Calculated properties

DFT (LDA) run on OsTe2 (osmium telluride) (Pnnm), (100) surface plane, 21.1 Å slab finished: work function Φ = 4.62 eV